Relaxed structures from a DFT study of Ni on Si's site at the C core of the Frank partial of vacancy type in SiC (P63mc)

They can include metastable forms and reference structures, such as a clean host or a free molecule. Learned potentials proposed many of the starting structures, and made any amorphous part.

The defect in the dipole's cell (C360NiSi359, charge +1, net moment 1 μB), relaxed in r2SCAN:
720
Lattice="15.9459 -19.0004 0.0069 16.0182 19.0004 0.1043 0 0 12.3107" pbc="T T T"
C 17.712 -11.622 0.037
C 15.939 -9.071 0.034
C 14.21 -6.496 0.034
Si 3.511 0.321 0.025
C 5.349 4.942 0.038
Si 21.258 -10.864 0.06
C 21.255 -8.981 0.061
Si 19.475 -8.423 0.055
Si 24.801 -8.035 0.069
C 19.488 -6.538 0.069
Si 15.994 -5.932 0.056
Si 21.243 -5.859 0.075
C 16.047 -4.062 0.084
C 21.261 -3.994 0.091
Si 12.581 -3.36 0.065
Si 17.809 -3.436 0.096
C 17.886 -1.563 0.132
C 12.73 -1.531 0.133
Si 16.149 -0.938 0.132
Si 21.364 -0.91 0.143
C 8.96 2.848 0.12
Si 5.359 3.004 0.081
C 14.283 3.403 0.132
C 19.485 3.423 0.143
Si 10.72 3.74 0.129
Si 21.241 3.991 0.14
Si 16.026 4.055 0.132
C 10.679 5.597 0.106
Si 7.102 5.769 0.082
C 16.003 5.928 0.112
C 21.268 5.851 0.104
Si 12.452 6.372 0.107
Si 17.765 6.573 0.109
C 7.122 7.669 0.071
C 12.466 8.25 0.091
C 17.766 8.466 0.089
Si 10.659 8.685 0.085
Si 15.99 9.079 0.088
C 10.665 10.564 0.068
Si 11.031 -0.902 0.154
C 11.024 0.891 0.199
C 16.121 0.927 0.159
Si 14.386 1.544 0.158
Si 19.537 1.553 0.204
C 21.272 0.918 0.292
Si 9.21 1.004 0.272
C 8.04 -3.362 1.343
Si 7.992 -5.261 1.433
C 25.255 0.463 1.354
C 16.758 -16.742 1.523
C 13.224 -14.037 1.521
Si 15.02 -13.483 1.541
C 9.727 -11.106 1.52
Si 13.284 -10.828 1.544
C 7.947 -8.399 1.494
Si 11.523 -8.165 1.531
C 11.539 -6.286 1.535
C 6.179 -5.676 1.483
C 2.631 -2.909 1.477
Si 4.464 -2.273 1.472
Si 24.232 -1.102 1.542
C 4.386 -0.389 1.52
Si 0.752 0.332 1.494
Si 27.178 0.531 1.497
Si 2.633 2.904 1.544
C 18.6 -14.174 1.565
Si 20.38 -13.465 1.591
C 15.039 -11.567 1.558
C 20.391 -11.551 1.596
Si 18.598 -10.975 1.582
C 18.598 -9.081 1.589
C 13.272 -8.938 1.552
C 23.927 -8.74 1.608
Si 16.832 -8.451 1.579
Si 22.121 -8.294 1.604
C 16.853 -6.564 1.595
C 22.124 -6.429 1.612
Si 18.618 -5.931 1.609
Si 13.357 -5.847 1.572
Si 23.871 -5.706 1.604
C 18.658 -4.06 1.631
C 13.422 -3.997 1.605
C 23.85 -3.886 1.6
Si 15.204 -3.425 1.625
Si 20.407 -3.4 1.636
Si 9.863 -3.076 1.553
Si 25.503 -2.974 1.598
C 29.109 -2.934 1.581
C 30.87 -0.303 1.578
C 6.307 2.528 1.593
C 27.355 2.52 1.581
Si 29.174 3.028 1.603
Si 7.992 3.348 1.641
Si 23.869 3.799 1.58
C 8.031 5.247 1.627
C 23.925 5.645 1.592
C 13.363 5.834 1.649
Si 25.747 5.998 1.609
Si 9.769 6.107 1.639
Si 15.12 6.535 1.648
Si 20.409 6.509 1.64
C 9.797 7.986 1.626
Si 7.981 8.385 1.612
C 15.121 8.421 1.631
C 20.414 8.392 1.621
Si 23.991 8.713 1.607
Si 13.328 8.941 1.627
Si 18.654 9.081 1.625
C 13.321 10.84 1.61
C 18.645 10.981 1.61
Si 11.513 11.3 1.606
Si 22.206 11.41 1.604
Si 16.86 11.635 1.609
C 11.499 13.214 1.595
C 16.845 13.554 1.595
Si 13.22 14.088 1.59
Si 18.642 14.179 1.593
Si 14.968 16.756 1.58
C 15.297 -1.559 1.667
C 20.499 -1.54 1.675
C 10.029 -1.246 1.703
Si 13.574 -0.929 1.675
Si 18.742 -0.935 1.676
C 13.559 0.915 1.699
C 18.693 0.929 1.731
Si 11.819 1.49 1.722
Si 16.957 1.562 1.701
C 11.665 3.305 1.671
C 16.888 3.438 1.673
C 22.084 3.361 1.684
Si 13.402 3.984 1.668
Si 18.635 4.057 1.677
C 18.634 5.933 1.651
Ni 6.232 0.493 1.839
C 8.796 -0.248 1.852
Si 22.163 1.516 1.87
C 7.506 -0.754 2.285
Si 24.472 1.276 2.838
Si 7.239 -2.59 2.87
C 14.025 -16.689 3.038
Si 8.855 -7.873 3.03
C 8.854 -5.98 2.996
Si 5.327 -4.944 3.021
C 5.379 -2.987 2.996
C 1.67 -0.314 3.033
Si 3.509 0.315 3.019
Si 15.853 -16.089 3.06
C 15.901 -14.164 3.081
Si 17.696 -13.537 3.102
Si 12.373 -13.3 3.061
C 17.712 -11.621 3.117
C 12.381 -11.389 3.078
Si 15.938 -10.964 3.102
Si 21.257 -10.862 3.142
Si 10.635 -10.581 3.062
C 15.939 -9.071 3.112
C 21.254 -8.98 3.14
C 10.607 -8.692 3.064
Si 14.184 -8.373 3.097
Si 19.475 -8.422 3.133
Si 24.801 -8.035 3.147
C 14.21 -6.496 3.111
C 19.488 -6.538 3.146
C 24.805 -6.166 3.143
Si 15.994 -5.932 3.134
Si 10.683 -5.607 3.072
Si 26.526 -5.266 3.141
C 10.744 -3.745 3.103
Si 12.579 -3.361 3.145
Si 22.998 -3.312 3.138
C 26.496 -3.338 3.135
Si 28.158 -2.333 3.115
C 23.16 -1.416 3.111
C 28.049 -0.27 3.062
Si 29.942 0.357 3.11
C 3.556 2.269 3.076
Si 5.356 3.022 3.091
C 24.688 3.093 3.1
Si 26.534 3.323 3.126
C 5.344 4.957 3.138
C 26.593 5.244 3.147
Si 23.067 6.326 3.141
C 23.072 8.199 3.145
C 10.665 10.564 3.147
C 21.307 10.845 3.145
Si 14.176 11.553 3.147
Si 19.543 11.591 3.147
C 14.15 13.494 3.132
C 19.54 13.514 3.133
Si 15.932 14.19 3.131
C 15.901 16.119 3.12
Si 17.724 16.757 3.117
Si 21.243 -5.859 3.153
C 16.048 -4.062 3.161
C 21.261 -3.994 3.168
Si 17.809 -3.436 3.174
C 17.886 -1.563 3.209
C 12.723 -1.532 3.214
Si 11.02 -0.908 3.238
Si 16.149 -0.938 3.208
Si 21.364 -0.91 3.221
C 16.123 0.928 3.236
Si 14.388 1.544 3.232
C 8.961 2.844 3.182
C 14.284 3.403 3.209
C 19.485 3.423 3.22
Si 10.72 3.74 3.2
Si 21.241 3.991 3.218
Si 16.026 4.056 3.209
C 10.678 5.597 3.182
Si 7.1 5.772 3.156
C 16.003 5.928 3.19
C 21.268 5.851 3.182
Si 12.452 6.372 3.184
Si 17.765 6.573 3.186
C 7.122 7.672 3.152
C 12.466 8.25 3.17
C 17.766 8.466 3.167
Si 10.659 8.685 3.162
Si 21.319 8.954 3.156
Si 15.99 9.079 3.167
C 15.976 10.982 3.151
C 11.022 0.886 3.27
Si 9.212 1.002 3.342
Si 19.537 1.553 3.281
C 21.272 0.918 3.369
C 8.045 -3.393 4.442
Si 6.151 0.418 4.368
C 25.255 0.464 4.432
Si 7.996 -5.276 4.521
Si 4.466 -2.285 4.532
C 16.76 -16.742 4.6
C 18.599 -14.177 4.644
C 13.224 -14.038 4.599
Si 15.02 -13.484 4.618
C 15.038 -11.567 4.636
C 9.727 -11.106 4.597
Si 13.283 -10.828 4.621
C 13.272 -8.938 4.63
C 7.948 -8.399 4.572
Si 11.523 -8.167 4.609
C 11.541 -6.288 4.614
Si 13.358 -5.848 4.65
C 6.179 -5.681 4.561
Si 9.855 -3.068 4.639
C 2.636 -2.889 4.551
Si 24.232 -1.102 4.619
C 4.414 -0.328 4.571
Si 0.756 0.333 4.566
Si 27.177 0.531 4.575
C 6.288 2.384 4.641
Si 2.633 2.901 4.606
Si 20.377 -13.465 4.67
C 20.389 -11.551 4.682
Si 18.597 -10.975 4.662
C 18.598 -9.081 4.667
C 23.927 -8.741 4.687
Si 16.832 -8.451 4.657
Si 22.122 -8.295 4.682
C 16.853 -6.564 4.672
C 22.124 -6.429 4.69
Si 18.619 -5.932 4.687
Si 23.872 -5.706 4.682
C 18.658 -4.06 4.709
C 13.424 -3.998 4.682
C 23.85 -3.886 4.678
Si 15.205 -3.425 4.702
Si 20.407 -3.4 4.714
Si 25.502 -2.974 4.676
C 29.11 -2.933 4.66
C 15.299 -1.56 4.743
Si 13.578 -0.929 4.75
C 30.873 -0.303 4.658
C 27.355 2.52 4.659
Si 29.174 3.027 4.681
Si 8.008 3.315 4.706
C 11.664 3.305 4.745
Si 23.869 3.799 4.658
Si 13.403 3.984 4.744
C 8.018 5.219 4.701
C 23.925 5.644 4.67
C 13.363 5.834 4.726
C 18.634 5.933 4.729
Si 25.746 5.998 4.687
Si 9.769 6.098 4.714
Si 15.12 6.535 4.725
Si 20.409 6.509 4.718
C 9.794 7.98 4.703
Si 7.98 8.384 4.69
C 15.121 8.421 4.709
C 20.414 8.392 4.699
Si 23.991 8.713 4.684
Si 13.328 8.941 4.705
Si 18.654 9.08 4.703
C 13.321 10.84 4.689
C 18.645 10.981 4.689
Si 11.513 11.3 4.684
Si 22.205 11.407 4.682
Si 16.861 11.637 4.687
C 11.5 13.214 4.673
C 16.849 13.561 4.673
Si 13.22 14.089 4.668
Si 18.647 14.183 4.668
Si 14.969 16.757 4.657
C 20.499 -1.54 4.752
C 9.997 -1.227 4.797
Si 18.742 -0.935 4.754
C 13.562 0.915 4.772
C 18.693 0.929 4.808
Si 11.824 1.492 4.793
Si 16.958 1.562 4.777
C 16.888 3.438 4.751
C 22.083 3.361 4.762
Si 18.635 4.057 4.754
C 8.789 -0.176 4.944
Si 22.163 1.516 4.948
C 7.411 -0.662 5.238
Si 7.212 -2.535 5.896
Si 24.472 1.276 5.916
C 14.026 -16.689 6.116
Si 15.853 -16.089 6.137
Si 12.373 -13.301 6.139
Si 10.635 -10.582 6.14
C 10.608 -8.694 6.142
Si 8.857 -7.877 6.11
C 8.858 -5.986 6.077
Si 10.685 -5.607 6.148
Si 5.329 -4.943 6.095
C 5.369 -2.975 6.065
C 1.691 -0.312 6.109
C 28.051 -0.27 6.141
Si 3.509 0.336 6.109
C 15.9 -14.165 6.159
Si 17.695 -13.54 6.178
C 17.711 -11.624 6.195
C 12.381 -11.389 6.156
Si 15.937 -10.965 6.18
Si 21.259 -10.865 6.22
C 15.94 -9.072 6.19
C 21.256 -8.983 6.219
Si 14.185 -8.373 6.175
Si 19.476 -8.424 6.211
Si 24.802 -8.036 6.225
C 14.211 -6.497 6.189
C 19.489 -6.539 6.224
C 24.805 -6.166 6.221
Si 15.995 -5.932 6.212
Si 21.243 -5.859 6.23
Si 26.526 -5.266 6.219
C 16.048 -4.062 6.238
C 21.261 -3.994 6.246
C 10.748 -3.743 6.177
Si 12.583 -3.361 6.221
Si 22.998 -3.312 6.215
C 26.497 -3.337 6.213
Si 28.159 -2.332 6.193
C 23.16 -1.416 6.189
Si 29.944 0.358 6.187
C 3.554 2.264 6.154
Si 5.346 2.975 6.17
C 24.688 3.093 6.178
Si 26.534 3.323 6.204
C 5.357 4.911 6.203
C 26.593 5.244 6.225
Si 7.104 5.758 6.232
Si 23.067 6.326 6.218
C 7.122 7.66 6.228
C 12.465 8.249 6.247
C 23.072 8.199 6.222
C 17.766 8.466 6.245
Si 10.658 8.682 6.24
Si 21.319 8.954 6.234
Si 15.99 9.08 6.244
C 10.665 10.562 6.225
C 21.307 10.846 6.224
C 15.977 10.984 6.229
Si 14.177 11.554 6.224
Si 19.544 11.592 6.224
C 14.152 13.495 6.21
C 19.542 13.518 6.21
Si 15.934 14.192 6.209
C 15.906 16.122 6.198
Si 17.728 16.759 6.197
Si 17.81 -3.436 6.251
C 17.887 -1.564 6.287
C 12.73 -1.532 6.288
Si 11.033 -0.903 6.309
Si 16.15 -0.938 6.285
Si 21.364 -0.91 6.298
C 11.047 0.892 6.348
C 16.123 0.927 6.313
Si 14.388 1.545 6.309
C 8.961 2.844 6.264
C 14.284 3.403 6.287
C 19.484 3.423 6.298
Si 10.726 3.742 6.278
Si 21.241 3.991 6.296
Si 16.026 4.056 6.286
C 10.678 5.596 6.259
C 16.003 5.928 6.267
C 21.268 5.851 6.26
Si 12.453 6.372 6.261
Si 17.765 6.573 6.264
C 21.271 0.918 6.447
Si 9.249 1.013 6.416
Si 19.536 1.553 6.359
C 8.041 -3.363 7.496
C 25.255 0.464 7.51
C 6.181 -5.673 7.637
Si 7.996 -5.26 7.588
C 2.64 -2.886 7.631
Si 4.47 -2.294 7.615
Si 0.764 0.334 7.647
C 16.762 -16.743 7.678
C 18.601 -14.181 7.72
C 13.223 -14.038 7.677
Si 15.019 -13.484 7.697
Si 20.384 -13.486 7.744
C 15.038 -11.568 7.714
C 9.727 -11.106 7.675
Si 18.6 -10.981 7.738
Si 13.283 -10.828 7.699
C 18.601 -9.086 7.745
C 13.273 -8.938 7.708
Si 16.833 -8.453 7.735
C 7.947 -8.4 7.65
Si 11.524 -8.166 7.686
C 16.855 -6.566 7.75
C 11.542 -6.287 7.691
Si 13.359 -5.848 7.727
Si 9.86 -3.067 7.709
C 29.112 -2.932 7.737
Si 24.231 -1.102 7.697
C 4.438 -0.326 7.657
C 30.88 -0.302 7.734
Si 6.165 0.406 7.664
Si 27.178 0.532 7.653
C 6.297 2.347 7.722
C 27.355 2.52 7.736
Si 2.63 2.902 7.692
Si 23.869 3.799 7.736
C 23.925 5.645 7.747
Si 13.222 14.089 7.746
Si 18.649 14.183 7.747
Si 14.972 16.758 7.735
C 20.394 -11.567 7.753
C 23.927 -8.744 7.763
Si 22.122 -8.295 7.76
C 22.125 -6.43 7.767
Si 18.619 -5.932 7.764
Si 23.872 -5.705 7.76
C 18.658 -4.06 7.786
C 13.425 -3.998 7.759
C 23.85 -3.886 7.756
Si 15.206 -3.425 7.78
Si 20.406 -3.4 7.792
Si 25.502 -2.973 7.753
C 15.301 -1.56 7.82
C 20.499 -1.541 7.83
Si 13.581 -0.929 7.828
Si 18.742 -0.935 7.832
Si 29.175 3.028 7.759
Si 8.022 3.314 7.792
C 11.665 3.307 7.825
C 16.887 3.438 7.829
C 22.083 3.361 7.84
Si 13.404 3.985 7.823
Si 18.635 4.057 7.832
C 8.016 5.213 7.78
C 13.363 5.835 7.804
C 18.634 5.933 7.806
Si 25.746 5.998 7.765
Si 9.77 6.096 7.794
Si 15.121 6.536 7.803
Si 20.409 6.509 7.796
C 9.794 7.977 7.781
Si 7.98 8.38 7.767
C 15.121 8.422 7.786
C 20.414 8.392 7.777
Si 23.99 8.712 7.763
Si 13.328 8.941 7.783
Si 18.654 9.081 7.781
C 13.321 10.84 7.766
C 18.646 10.983 7.767
Si 11.513 11.299 7.761
Si 22.207 11.41 7.759
Si 16.862 11.638 7.765
C 11.501 13.214 7.751
C 16.851 13.563 7.751
C 10.024 -1.229 7.867
C 13.568 0.915 7.853
C 18.693 0.929 7.886
Si 11.834 1.494 7.874
Si 16.956 1.562 7.856
C 8.826 -0.203 7.985
Si 22.162 1.516 8.026
C 7.486 -0.687 8.301
Si 7.229 -2.549 8.985
Si 24.472 1.276 8.994
C 8.857 -5.98 9.149
C 5.378 -2.967 9.145
C 14.028 -16.689 9.193
Si 15.855 -16.089 9.217
C 15.901 -14.166 9.236
Si 12.373 -13.3 9.216
C 12.38 -11.389 9.234
Si 10.635 -10.581 9.217
C 10.607 -8.693 9.219
Si 8.856 -7.873 9.186
Si 10.685 -5.605 9.225
Si 5.332 -4.941 9.175
C 1.697 -0.312 9.19
C 28.052 -0.269 9.217
Si 3.511 0.341 9.218
C 3.556 2.264 9.237
Si 17.696 -13.541 9.258
C 17.711 -11.625 9.271
Si 15.937 -10.965 9.257
Si 21.259 -10.866 9.294
C 15.94 -9.072 9.267
C 21.256 -8.984 9.294
Si 14.185 -8.373 9.253
Si 19.476 -8.425 9.288
Si 24.802 -8.036 9.302
C 14.211 -6.497 9.267
C 19.489 -6.539 9.302
C 24.805 -6.167 9.298
Si 15.995 -5.932 9.289
Si 21.243 -5.859 9.308
Si 26.526 -5.266 9.296
C 16.048 -4.062 9.316
C 21.261 -3.994 9.324
C 10.747 -3.742 9.252
Si 12.583 -3.36 9.298
Si 17.81 -3.436 9.329
Si 22.998 -3.312 9.293
C 26.497 -3.337 9.29
Si 28.159 -2.332 9.27
C 23.16 -1.416 9.267
Si 29.946 0.358 9.265
C 8.956 2.839 9.347
Si 5.346 2.966 9.275
C 24.688 3.093 9.255
Si 26.534 3.323 9.282
C 5.361 4.902 9.279
C 26.593 5.244 9.302
C 10.677 5.595 9.338
Si 7.106 5.756 9.313
C 16.003 5.928 9.345
C 21.268 5.851 9.337
Si 23.067 6.326 9.296
Si 12.453 6.372 9.34
Si 17.765 6.573 9.342
C 7.123 7.659 9.305
C 12.465 8.249 9.325
C 23.072 8.199 9.3
C 17.766 8.466 9.323
Si 10.658 8.682 9.318
Si 21.319 8.955 9.312
Si 15.99 9.08 9.322
C 10.665 10.562 9.302
C 21.308 10.848 9.301
C 15.977 10.984 9.306
Si 14.177 11.554 9.302
Si 19.545 11.593 9.302
C 14.153 13.496 9.287
C 19.544 13.521 9.288
Si 15.935 14.192 9.288
C 15.908 16.123 9.276
Si 17.731 16.759 9.28
C 17.887 -1.564 9.365
C 12.735 -1.532 9.365
Si 11.04 -0.903 9.39
Si 16.15 -0.938 9.364
Si 21.364 -0.91 9.376
C 11.044 0.892 9.422
C 16.123 0.927 9.393
Si 14.388 1.545 9.391
Si 19.536 1.553 9.437
C 14.283 3.403 9.365
C 19.484 3.423 9.376
Si 10.726 3.741 9.359
Si 21.241 3.991 9.373
Si 16.026 4.056 9.365
C 21.271 0.918 9.525
Si 9.243 1.006 9.506
C 8.046 -3.374 10.574
C 25.255 0.463 10.587
C 7.948 -8.398 10.727
C 6.182 -5.675 10.716
Si 7.998 -5.265 10.667
C 2.642 -2.885 10.71
Si 4.473 -2.288 10.705
Si 0.761 0.333 10.73
Si 27.178 0.531 10.73
C 16.764 -16.742 10.757
C 18.601 -14.18 10.797
C 13.224 -14.037 10.754
Si 15.02 -13.484 10.774
Si 20.38 -13.474 10.821
C 15.038 -11.567 10.791
C 20.391 -11.558 10.823
C 9.727 -11.106 10.753
Si 18.599 -10.978 10.813
Si 13.283 -10.828 10.777
C 18.599 -9.083 10.822
C 13.272 -8.938 10.785
C 23.927 -8.742 10.84
Si 16.832 -8.452 10.812
Si 22.122 -8.295 10.837
Si 11.523 -8.166 10.763
C 16.854 -6.565 10.828
C 22.124 -6.43 10.845
C 11.541 -6.287 10.767
Si 18.619 -5.932 10.842
Si 13.358 -5.848 10.805
Si 23.872 -5.706 10.837
C 13.424 -3.998 10.837
C 23.85 -3.886 10.833
Si 9.861 -3.063 10.786
Si 25.503 -2.974 10.831
C 29.111 -2.932 10.814
Si 24.232 -1.102 10.775
C 4.426 -0.321 10.76
C 30.877 -0.302 10.81
C 6.291 2.364 10.826
C 27.355 2.521 10.814
Si 2.636 2.901 10.786
Si 29.175 3.028 10.836
Si 23.869 3.799 10.813
C 23.925 5.645 10.825
Si 25.746 5.998 10.842
Si 7.98 8.383 10.845
Si 23.991 8.714 10.84
C 13.321 10.84 10.843
C 18.646 10.982 10.843
Si 11.513 11.3 10.838
Si 22.207 11.411 10.837
Si 16.862 11.638 10.842
C 11.5 13.214 10.828
C 16.851 13.563 10.829
Si 13.221 14.089 10.823
Si 18.65 14.184 10.827
Si 14.971 16.758 10.814
C 18.658 -4.06 10.864
Si 15.205 -3.425 10.858
Si 20.406 -3.4 10.87
C 15.301 -1.559 10.899
C 20.498 -1.54 10.908
C 10.022 -1.225 10.938
Si 13.58 -0.929 10.907
Si 18.741 -0.935 10.91
C 13.56 0.915 10.933
Si 16.957 1.562 10.935
Si 8.019 3.316 10.885
C 11.663 3.306 10.905
C 16.887 3.438 10.907
C 22.084 3.361 10.917
Si 13.402 3.984 10.901
Si 18.635 4.057 10.91
C 8.016 5.216 10.861
C 13.363 5.834 10.882
C 18.634 5.933 10.884
Si 9.77 6.097 10.874
Si 15.12 6.535 10.881
Si 20.409 6.509 10.873
C 9.794 7.979 10.859
C 15.12 8.421 10.863
C 20.414 8.392 10.854
Si 13.328 8.941 10.86
Si 18.654 9.081 10.858
Si 6.112 0.452 11.009
C 18.693 0.929 10.964
Si 11.821 1.492 10.96
C 8.819 -0.178 11.064
Si 22.163 1.516 11.103
C 7.462 -0.697 11.349
Si 7.219 -2.543 12.046
Si 24.473 1.276 12.071
C 8.855 -5.98 12.229
C 5.376 -2.978 12.223
C 14.026 -16.689 12.27
Si 15.854 -16.089 12.295
C 15.901 -14.164 12.313
Si 17.697 -13.538 12.336
Si 12.373 -13.3 12.294
C 12.381 -11.389 12.311
Si 15.938 -10.964 12.335
Si 10.635 -10.581 12.295
C 10.607 -8.692 12.297
Si 14.184 -8.373 12.33
Si 8.856 -7.873 12.264
Si 10.684 -5.607 12.301
Si 5.33 -4.939 12.253
C 10.747 -3.745 12.328
Si 28.158 -2.333 12.348
C 23.16 -1.416 12.344
C 1.677 -0.314 12.268
C 28.05 -0.27 12.294
Si 29.943 0.358 12.342
C 3.561 2.267 12.324
C 24.688 3.093 12.333
C 24.805 -6.166 12.375
Si 26.526 -5.266 12.373
Si 22.998 -3.312 12.37
C 26.497 -3.338 12.368
Si 26.534 3.323 12.359
C 26.593 5.244 12.38
Si 23.068 6.326 12.374
C 23.072 8.199 12.378
Si 21.319 8.955 12.389
C 21.307 10.847 12.378
C 15.976 10.982 12.383
Si 14.177 11.553 12.379
Si 19.544 11.592 12.38
C 14.151 13.494 12.365
C 19.542 13.517 12.366
Si 15.933 14.19 12.366
C 15.904 16.12 12.354
Si 17.727 16.757 12.363
